Computed values

| Formula | Symmetry | Case | Theory | Remark | Result |
|---|---|---|---|---|---|
| LiCa2IBr2ClF | P-1 | (001) surface | r2SCAN+rVV10 | - | valence band maximum below the vacuum level 7.22 eV |
| RhPdCu$_{2}$ZnAl$_{3}$ | P4mm, No. 99 | - | r2SCAN | - | magnetization M 0.00 μB per atom |
| CaFe5O9 | P21/c | - | r2SCAN+U | - | magnetization M 0.00 μB per atom |
| SnSi$_{9}$ | Imm2, No. 44 | (001) surface plane | r2SCAN | may be polar | surface formation energy 1.40 J m-2 |
| Ca$_{6}$MgO$_{7}$ | R$\bar{3}$, No. 148 | interstitial Cu atom | the study of a defect (r2SCAN, against HSE06's band edges) | - | defect formation energy for a midgap Fermi level, minimized over the allowed atomic chemical potentials 3.52 eV; mid-gap formation enthalpy ΔH$_{f}$ of the Cu interstitial (Δμ_Cu = 0 relative to the element) 3.52 eV |
| LiMg$_{2}$AlV$_{4}$O$_{8}$ | C222, No. 21 | - | r2SCAN+U | - | magnetization M 0.00 μB per atom |
| Magnéli phase Ti$_{9}$O$_{17}$ | - | - | r2SCAN | - | density 4.27 g/cm³; ΔE vs. competing phases 4 meV atom⁻¹; cohesive energy E$_{c}$ 6.78 eV/atom; density of states at the Fermi level 0.24 per eV per atom |
| Pd2SiSe4 | I4/m | (100) surface, slab: large | the study of adsorption in HSE06 (starting from r2SCAN's structures) | - | CO adsorption energy (HSE06) -1.28 eV |
| K$_{6}$Li$_{3}$Al$_{3}$Sb$_{2}$As$_{4}$ | C222, No. 21 | - | r2SCAN+rVV10 | - | bulk modulus K 30 GPa |
| Mg$_{15}$Te$_{4}$Se$_{11}$ | P2$_{1}$, No. 4 | - | r2SCAN | - | E$_{form}$ of the lowest-energy stoichiometric antisite pair 3.04 eV |
| KLi$_{2}$NbS$_{4}$ | I$\bar{4}$2m, No. 121 | - | r2SCAN | - | density 2.39 g/cm³; ΔE vs. competing phases 21 meV atom⁻¹; cohesive energy E$_{c}$ 4.14 eV/atom |
| RbAl$_{2}$Hf$_{2}$N$_{5}$ | P$\bar{3}$m1, No. 164 | - | HSE06 | - | calculated minimum direct energy gap 2.63 eV |
| Re$_{3}$Pt$_{9}$B$_{4}$ | P$\bar{6}$2m, No. 189 | - | r2SCAN | - | atomic volume 13.4 Å³ per atom |
| NbV3O10 | Pmn21 | - | r2SCAN | - | atomic volume 14.1 Å³ per atom |
| Na$_{2}$GaF$_{5}$ | Cmcm, No. 63 | - | r2SCAN | - | ε$_{elec}$ from r2SCAN 1.81 |
| ThNi | Cmcm | - | r2SCAN | - | v$_{F}$ (rms) 4.72 10⁵ m/s; a-axis plasma frequency 4.63 eV; plasma frequency along the b axis 3.89 eV; Drude plasma frequency for E ∥ c 4.00 eV |